Computed values

With ωB97X-D3(BJ), we obtain for gaseous S(NHMe)(NEtMe) (name: (ethylmethylamido)(methylamido)sulfur) a stockholder (Hirshfeld) charge on S of 0.06 e, a q_Hirshfeld(NHCH3) of -0.02 e and a Hirshfeld charge of the ethylmethylamido group of -0.03 e.